{"compound": "gas-phase electron-impact dissociative ionization MgF(NH2) + e⁻ → NH2⁺ + MgF + 2e⁻", "method": "B2GP-PLYP-D3(BJ)//ωB97X-D3(BJ)", "remark": "not checked against measurements", "0 K thermochemical threshold energy [eV]": 14.56}
{"compound": "gas-phase dissociative ionization e⁻ + PtCp(OH) → Pt(OH)⁺ + Cp + 2 e⁻", "method": "B2GP-PLYP-D3(BJ)//ωB97X-D3(BJ)", "remark": "not checked against measurements", "0 K thermochemical threshold energy [eV]": 13.01}
{"compound": "dissociative (e,2e) reaction of gas-phase CHClI leading to neutral CHI and the Cl⁺ ion", "method": "B2GP-PLYP-D3(BJ)//ωB97X-D3(BJ)", "remark": "not checked against measurements; a ground state's spin is unsure", "0 K thermochemical threshold energy [eV]": 16.62}
{"compound": "the gas-phase dissociative ionization e⁻ + Cr(OH)2 → Cr(OH)⁺ + OH + 2 e⁻", "method": "PBE0-D3(BJ)//ωB97X-D3(BJ)", "remark": "not checked against measurements", "0 K thermochemical threshold energy [eV]": 11.64}
{"compound": "gas-phase dissociative ionization e⁻ + Hf(NH2)2(NMe2)2 → Hf(NH2)(NMe2)2 + NH2⁺ + 2 e⁻", "method": "B2GP-PLYP-D3(BJ)//ωB97X-D3(BJ)", "remark": "not checked against measurements", "0 K thermochemical threshold energy [eV]": 15.68}
{"compound": "gas-phase dissociative ionization e⁻ + W(NtBu)2 → W(NtBu)⁺ + NtBu + 2 e⁻", "method": "PBE0-D3(BJ)//ωB97X-D3(BJ)", "remark": "not checked against measurements", "0 K thermochemical threshold energy [eV]": 11.68}
{"compound": "gas-phase ion-pair formation e⁻ + SiCl2(NMe2)2 → SiCl2(NMe2)⁺ + NMe2⁻ + e⁻", "method": "B2GP-PLYP-D3(BJ)//ωB97X-D3(BJ)", "remark": "not checked against measurements", "0 K thermochemical threshold energy [eV]": 10.30}
{"compound": "gas-phase dissociative ionization e⁻ + TeCl(OMe) → Te(OMe)⁺ + Cl + 2 e⁻", "method": "CCSD(T)//ωB97X-D3(BJ)", "remark": "not checked against measurements", "0 K thermochemical threshold energy [eV]": 11.03}
{"compound": "gas-phase dissociative ionization e⁻ + BMe3(AsH3) → BMe3 + AsH3⁺ + 2 e⁻", "method": "PBE0-D3(BJ)//ωB97X-D3(BJ)", "remark": "not checked against measurements", "0 K thermochemical threshold energy [eV]": 9.76}
{"compound": "gas-phase dissociative electron attachment e⁻ + SiMe2(NH2)2 → SiMe(NH2)2 + CH3⁻", "method": "B2GP-PLYP-D3(BJ)//ωB97X-D3(BJ)", "remark": "not checked against measurements", "0 K thermochemical threshold energy [eV]": 3.92}
{"compound": "gas-phase EI fragmentation NHCl + e⁻ → [NH]⁺ + Cl + 2e⁻", "method": "CCSD(T)//ωB97X-D3(BJ)", "remark": "not checked against measurements; a ground state's spin is unsure; spin-contaminated", "0 K thermochemical threshold energy [eV]": 16.06}
{"compound": "reaction SiCl3(SH)(g) + e⁻ → SiCl3⁺(g) + SH⁻(g) + e⁻", "method": "r2SCAN-D4//ωB97X-D3(BJ)", "remark": "not checked against measurements", "0 K thermochemical threshold energy [eV]": 9.39}
{"compound": "formation of the ion–neutral complex GeH2⁺ from GeH2Cl by electron impact in the gas phase (other products: Cl + 2e⁻)", "method": "ωB97M-V//ωB97X-D3(BJ)", "remark": "not checked against measurements", "0 K thermochemical threshold energy [eV]": 11.72}
{"compound": "loss of Br⁻ from WCl3Br on gas-phase electron attachment to leave neutral WCl3", "method": "ωB97M-V//ωB97X-D3(BJ)", "remark": "not checked against measurements", "0 K thermochemical threshold energy [eV]": -0.13}
{"compound": "electron-induced ion-pair dissociation of gaseous W(CO)3(N2) into N2⁺ and W(CO)3⁻", "method": "r2SCAN-D4//ωB97X-D3(BJ)", "remark": "not checked against measurements", "0 K thermochemical threshold energy [eV]": 14.91}
{"compound": "gas-phase dissociative electron attachment e⁻ + WCl5(NHMe) → WCl4(NHMe) + Cl⁻", "method": "ωB97M-V//ωB97X-D3(BJ)", "remark": "not checked against measurements; far from the other functionals", "0 K thermochemical threshold energy [eV]": -1.78}
{"compound": "gas-phase dissociative ionization e⁻ + MoOCl(NEtMe) → MoCl(NEtMe) + O⁺ + 2 e⁻", "method": "r2SCAN-D4//ωB97X-D3(BJ)", "remark": "not checked against measurements; a ground state's spin is unsure", "0 K thermochemical threshold energy [eV]": 20.35}
{"compound": "the gas-phase dissociative ionization e⁻ + B(CF3) → B⁺ + CF3 + 2 e⁻", "method": "r2SCAN-D4//ωB97X-D3(BJ)", "remark": "not checked against measurements", "0 K thermochemical threshold energy [eV]": 11.81}
{"compound": "the gas-phase dissociative electron attachment e⁻ + IrMe(CO) → Ir(CO)⁻ + CH3", "method": "B2GP-PLYP-D3(BJ)//ωB97X-D3(BJ)", "remark": "not checked against measurements", "0 K thermochemical threshold energy [eV]": 0.94}
{"compound": "gas-phase EI fragmentation SO2(OH) + e⁻ → [SO(OH)]⁺ + O + 2e⁻", "method": "B2GP-PLYP-D3(BJ)//ωB97X-D3(BJ)", "remark": "not checked against measurements", "0 K thermochemical threshold energy [eV]": 12.47}
{"compound": "H⁻/AlH3(thf) DEA channel (gas phase, AlH2(thf) as the neutral fragment)", "system": "thf: tetrahydrofuran", "method": "PBE0-D3(BJ)//ωB97X-D3(BJ)", "remark": "not checked against measurements", "0 K thermochemical threshold energy [eV]": 2.90}
{"compound": "dissociative (e,2e) reaction of gas-phase NbF2Cl3 leading to neutral NbFCl3 and the F⁺ ion", "method": "ωB97M-V//ωB97X-D3(BJ)", "remark": "not checked against measurements", "0 K thermochemical threshold energy [eV]": 22.08}
{"compound": "gas-phase YCl3⁺ production via e⁻ + YCl3(NH3) → YCl3⁺ + NH3 + 2e⁻", "method": "B2GP-PLYP-D3(BJ)//ωB97X-D3(BJ)", "remark": "not checked against measurements", "0 K thermochemical threshold energy [eV]": 12.12}
{"compound": "gas-phase dissociative ionization e⁻ + RhCp(N2) → RhCp + N2⁺ + 2 e⁻", "method": "B2GP-PLYP-D3(BJ)//ωB97X-D3(BJ)", "remark": "not checked against measurements; a ground state's spin is unsure", "0 K thermochemical threshold energy [eV]": 16.48}
{"compound": "gas-phase dissociative electron attachment e⁻ + GaMe2I → GaMeI⁻ + CH3", "method": "CCSD(T)//ωB97X-D3(BJ)", "remark": "not checked against measurements", "0 K thermochemical threshold energy [eV]": 1.02}
{"compound": "loss of O⁻ from CrOF3 on gas-phase electron attachment to leave neutral CrF3", "method": "B2GP-PLYP-D3(BJ)//ωB97X-D3(BJ)", "remark": "not checked against measurements; spin-contaminated", "0 K thermochemical threshold energy [eV]": 1.64}
{"compound": "loss of H⁻ from SnH3(NCO) on gas-phase electron attachment to leave neutral SnH2(NCO)", "method": "PBE0-D3(BJ)//ωB97X-D3(BJ)", "remark": "not checked against measurements", "0 K thermochemical threshold energy [eV]": 2.44}
{"compound": "gas-phase dissociative ionization e⁻ + GeEtCl3 → GeCl3⁺ + C2H5 + 2 e⁻", "method": "B2GP-PLYP-D3(BJ)//ωB97X-D3(BJ)", "remark": "not checked against measurements", "0 K thermochemical threshold energy [eV]": 11.72}
{"compound": "gas-phase dissociative ionization e⁻ + BMe2(OtBu) → BMe2 + OtBu⁺ (rearranged) + 2 e⁻", "method": "r2SCAN-D4//ωB97X-D3(BJ)", "remark": "not checked against measurements", "0 K thermochemical threshold energy [eV]": 11.35}
{"compound": "gas-phase dissociative ionization e⁻ + AlH(nPr) → Al(nPr) + H⁺ + 2 e⁻", "method": "r2SCAN-D4//ωB97X-D3(BJ)", "remark": "not checked against measurements", "0 K thermochemical threshold energy [eV]": 15.87}
{"compound": "gas-phase dissociative ionization e⁻ + WMe5 → WMe4⁺ + CH3 + 2 e⁻", "method": "ωB97M-V//ωB97X-D3(BJ)", "remark": "not checked against measurements", "0 K thermochemical threshold energy [eV]": 8.30}
{"compound": "F-atom loss on electron ionization of gaseous CF3CF=CH2 (products: CH2CFCF2⁺ + F + 2 e⁻)", "system": "parent molecule: 2,3,3,3-tetrafluoropropene", "method": "r2SCAN-D4//ωB97X-D3(BJ)", "0 K thermochemical threshold energy [eV]": 12.90}